Simulation summary

Boltzmann equation in r2SCAN, with P's mass set to 74.9 run on Sr3(BO3)P in P63/mmc, temperature: 300, mass of: P, mass: 74.9 finished: κl,avg (300 K, BTE, r2SCAN, mass of one element modified) = 2.71 W/(m K), r2SCAN Boltzmann-transport lattice thermal conductivity κl along the best-conducting direction at 300 K after mass substitution on one element = 2.79 W/(m K), lattice thermal conductivity along the least conductive direction at 300 K (BTE, r2SCAN, one element's atomic mass modified) = 2.56 W/(m K), ratio of maximum to minimum directional lattice thermal conductivity at 300 K from the Boltzmann transport equation with r2SCAN and an altered atomic mass for one element = 1.09, orientationally averaged lattice thermal conductivity κl at 300 K with monoisotopic elements and mass substitution on one species (Peierls–Boltzmann equation, r2SCAN) = 2.77 W/(m K), average frequency-normalised phonon broadening at 300 K from Boltzmann transport in r2SCAN with a modified mass for one element = 2.20 %
Boltzmann equation in r2SCAN, with As's mass set to 209 run on W2SbAs3O12 in Pm, temperature: 300, mass of: As, mass: 209.0 finished: κl,avg (300 K, BTE, r2SCAN, mass of one element modified) = 5.02 W/(m K), r2SCAN Boltzmann-transport lattice thermal conductivity κl along the best-conducting direction at 300 K after mass substitution on one element = 6.94 W/(m K), lattice thermal conductivity along the least conductive direction at 300 K (BTE, r2SCAN, one element's atomic mass modified) = 3.97 W/(m K), ratio of maximum to minimum directional lattice thermal conductivity at 300 K from the Boltzmann transport equation with r2SCAN and an altered atomic mass for one element = 1.75, orientationally averaged lattice thermal conductivity κl at 300 K with monoisotopic elements and mass substitution on one species (Peierls–Boltzmann equation, r2SCAN) = 5.02 W/(m K), average frequency-normalised phonon broadening at 300 K from Boltzmann transport in r2SCAN with a modified mass for one element = 1.75 %
Boltzmann equation in r2SCAN+rVV10, with Cd's mass set to 200.6 run on BeCdSn2As4 in I-42m, temperature: 300, mass of: Cd, mass: 200.6 finished: κl,avg (300 K, BTE, r2SCAN, mass of one element modified) = 10.58 W/(m K), r2SCAN Boltzmann-transport lattice thermal conductivity κl along the best-conducting direction at 300 K after mass substitution on one element = 11.53 W/(m K), lattice thermal conductivity along the least conductive direction at 300 K (BTE, r2SCAN, one element's atomic mass modified) = 8.66 W/(m K), ratio of maximum to minimum directional lattice thermal conductivity at 300 K from the Boltzmann transport equation with r2SCAN and an altered atomic mass for one element = 1.33, orientationally averaged lattice thermal conductivity κl at 300 K with monoisotopic elements and mass substitution on one species (Peierls–Boltzmann equation, r2SCAN) = 11.02 W/(m K), average frequency-normalised phonon broadening at 300 K from Boltzmann transport in r2SCAN with a modified mass for one element = 0.66 %
Boltzmann equation in r2SCAN, with Ba's mass set to 40.1 run on CaAl2Si2-type BaMg2As2 in P-3m1, temperature: 300, mass of: Ba, mass: 40.1 finished: κl,avg (300 K, BTE, r2SCAN, mass of one element modified) = 7.37 W/(m K), r2SCAN Boltzmann-transport lattice thermal conductivity κl along the best-conducting direction at 300 K after mass substitution on one element = 8.21 W/(m K), lattice thermal conductivity along the least conductive direction at 300 K (BTE, r2SCAN, one element's atomic mass modified) = 5.69 W/(m K), ratio of maximum to minimum directional lattice thermal conductivity at 300 K from the Boltzmann transport equation with r2SCAN and an altered atomic mass for one element = 1.44, orientationally averaged lattice thermal conductivity κl at 300 K with monoisotopic elements and mass substitution on one species (Peierls–Boltzmann equation, r2SCAN) = 7.45 W/(m K), average frequency-normalised phonon broadening at 300 K from Boltzmann transport in r2SCAN with a modified mass for one element = 0.94 %
Boltzmann equation in r2SCAN, with Ga's mass set to 114.8 run on Ti4GaAlN2 in P-6m2, temperature: 300, mass of: Ga, mass: 114.8 (remark: without scattering by electrons; metallic, and in good metals electrons carry most of the heat; the lattice part leaves out scattering by electrons, so may be too high) finished: κl,avg (300 K, BTE, r2SCAN, mass of one element modified) = 17.57 W/(m K), r2SCAN Boltzmann-transport lattice thermal conductivity κl along the best-conducting direction at 300 K after mass substitution on one element = 22.67 W/(m K), lattice thermal conductivity along the least conductive direction at 300 K (BTE, r2SCAN, one element's atomic mass modified) = 7.37 W/(m K), ratio of maximum to minimum directional lattice thermal conductivity at 300 K from the Boltzmann transport equation with r2SCAN and an altered atomic mass for one element = 3.08, orientationally averaged lattice thermal conductivity κl at 300 K with monoisotopic elements and mass substitution on one species (Peierls–Boltzmann equation, r2SCAN) = 18.57 W/(m K), r2SCAN phonon thermal conductivity in the a direction at 300 K from Boltzmann transport theory with one element's mass artificially altered = 22.67 W/(m K)
Boltzmann equation in r2SCAN, with Mg's mass set to 65.4 run on orthorhombic MgGeN2 in Pna21, temperature: 300, grain: 20, mass of: Mg, mass: 65.4 finished: κl,avg (300 K, BTE, r2SCAN, mass of one element modified) = 56.04 W/(m K), r2SCAN Boltzmann-transport lattice thermal conductivity κl along the best-conducting direction at 300 K after mass substitution on one element = 57.78 W/(m K), lattice thermal conductivity along the least conductive direction at 300 K (BTE, r2SCAN, one element's atomic mass modified) = 54.24 W/(m K), ratio of maximum to minimum directional lattice thermal conductivity at 300 K from the Boltzmann transport equation with r2SCAN and an altered atomic mass for one element = 1.07, orientationally averaged lattice thermal conductivity κl at 300 K with monoisotopic elements and mass substitution on one species (Peierls–Boltzmann equation, r2SCAN) = 62.60 W/(m K), average frequency-normalised phonon broadening at 300 K from Boltzmann transport in r2SCAN with a modified mass for one element = 0.54 %
Boltzmann equation in r2SCAN+rVV10, with Hg's mass set to 112.4 run on MgHg2Te3 in Cc, temperature: 300, mass of: Hg, mass: 112.4 finished: κl,avg (300 K, BTE, r2SCAN, mass of one element modified) = 0.63 W/(m K), r2SCAN Boltzmann-transport lattice thermal conductivity κl along the best-conducting direction at 300 K after mass substitution on one element = 0.67 W/(m K), lattice thermal conductivity along the least conductive direction at 300 K (BTE, r2SCAN, one element's atomic mass modified) = 0.61 W/(m K), ratio of maximum to minimum directional lattice thermal conductivity at 300 K from the Boltzmann transport equation with r2SCAN and an altered atomic mass for one element = 1.10, orientationally averaged lattice thermal conductivity κl at 300 K with monoisotopic elements and mass substitution on one species (Peierls–Boltzmann equation, r2SCAN) = 0.63 W/(m K), average frequency-normalised phonon broadening at 300 K from Boltzmann transport in r2SCAN with a modified mass for one element = 6.58 %
Boltzmann equation in r2SCAN, with Ho's mass set to 232 run on Ho2C2Te in C2/c, temperature: 300, mass of: Ho, mass: 232.0 (remark: without scattering by electrons; metallic, and in good metals electrons carry most of the heat; the lattice part leaves out scattering by electrons, so may be too high) finished: κl,avg (300 K, BTE, r2SCAN, mass of one element modified) = 1.80 W/(m K), r2SCAN Boltzmann-transport lattice thermal conductivity κl along the best-conducting direction at 300 K after mass substitution on one element = 2.05 W/(m K), lattice thermal conductivity along the least conductive direction at 300 K (BTE, r2SCAN, one element's atomic mass modified) = 1.52 W/(m K), ratio of maximum to minimum directional lattice thermal conductivity at 300 K from the Boltzmann transport equation with r2SCAN and an altered atomic mass for one element = 1.35, orientationally averaged lattice thermal conductivity κl at 300 K with monoisotopic elements and mass substitution on one species (Peierls–Boltzmann equation, r2SCAN) = 1.82 W/(m K), r2SCAN phonon thermal conductivity in the a direction at 300 K from Boltzmann transport theory with one element's mass artificially altered = 1.94 W/(m K)
Boltzmann equation in r2SCAN, with La's mass set to 88.9 run on lanthanum hafnium oxide pyrochlore, temperature: 300, mass of: La, mass: 88.9 finished: κl,avg (300 K, BTE, r2SCAN, mass of one element modified) = 3.55 W/(m K), r2SCAN Boltzmann-transport lattice thermal conductivity κl along the best-conducting direction at 300 K after mass substitution on one element = 3.55 W/(m K), lattice thermal conductivity along the least conductive direction at 300 K (BTE, r2SCAN, one element's atomic mass modified) = 3.55 W/(m K), ratio of maximum to minimum directional lattice thermal conductivity at 300 K from the Boltzmann transport equation with r2SCAN and an altered atomic mass for one element = 1.00, orientationally averaged lattice thermal conductivity κl at 300 K with monoisotopic elements and mass substitution on one species (Peierls–Boltzmann equation, r2SCAN) = 3.55 W/(m K), average frequency-normalised phonon broadening at 300 K from Boltzmann transport in r2SCAN with a modified mass for one element = 3.98 %
Boltzmann equation in r2SCAN+rVV10, with Mg's mass set to 40.1 run on MgSn2O3 in Cmcm, temperature: 300, mass of: Mg, mass: 40.1 finished: κl,avg (300 K, BTE, r2SCAN, mass of one element modified) = 6.40 W/(m K), r2SCAN Boltzmann-transport lattice thermal conductivity κl along the best-conducting direction at 300 K after mass substitution on one element = 10.86 W/(m K), lattice thermal conductivity along the least conductive direction at 300 K (BTE, r2SCAN, one element's atomic mass modified) = 2.29 W/(m K), ratio of maximum to minimum directional lattice thermal conductivity at 300 K from the Boltzmann transport equation with r2SCAN and an altered atomic mass for one element = 4.74, orientationally averaged lattice thermal conductivity κl at 300 K with monoisotopic elements and mass substitution on one species (Peierls–Boltzmann equation, r2SCAN) = 6.51 W/(m K), average frequency-normalised phonon broadening at 300 K from Boltzmann transport in r2SCAN with a modified mass for one element = 2.50 %
Boltzmann equation in r2SCAN, with Al's mass set to 69.7 run on CuAu-ordered In0.5Al0.5As in P-4m2, temperature: 300, mass of: Al, mass: 69.7 finished: κl,avg (300 K, BTE, r2SCAN, mass of one element modified) = 22.20 W/(m K), r2SCAN Boltzmann-transport lattice thermal conductivity κl along the best-conducting direction at 300 K after mass substitution on one element = 23.69 W/(m K), lattice thermal conductivity along the least conductive direction at 300 K (BTE, r2SCAN, one element's atomic mass modified) = 19.21 W/(m K), ratio of maximum to minimum directional lattice thermal conductivity at 300 K from the Boltzmann transport equation with r2SCAN and an altered atomic mass for one element = 1.23, orientationally averaged lattice thermal conductivity κl at 300 K with monoisotopic elements and mass substitution on one species (Peierls–Boltzmann equation, r2SCAN) = 22.22 W/(m K), average frequency-normalised phonon broadening at 300 K from Boltzmann transport in r2SCAN with a modified mass for one element = 0.66 %
Boltzmann equation in r2SCAN+rVV10, with Sr's mass set to 40.1 run on Sr2AsCl in R-3m, temperature: 300, mass of: Sr, mass: 40.1 finished: κl,avg (300 K, BTE, r2SCAN, mass of one element modified) = 1.93 W/(m K), r2SCAN Boltzmann-transport lattice thermal conductivity κl along the best-conducting direction at 300 K after mass substitution on one element = 2.18 W/(m K), lattice thermal conductivity along the least conductive direction at 300 K (BTE, r2SCAN, one element's atomic mass modified) = 1.43 W/(m K), ratio of maximum to minimum directional lattice thermal conductivity at 300 K from the Boltzmann transport equation with r2SCAN and an altered atomic mass for one element = 1.53, orientationally averaged lattice thermal conductivity κl at 300 K with monoisotopic elements and mass substitution on one species (Peierls–Boltzmann equation, r2SCAN) = 1.94 W/(m K), average frequency-normalised phonon broadening at 300 K from Boltzmann transport in r2SCAN with a modified mass for one element = 3.61 %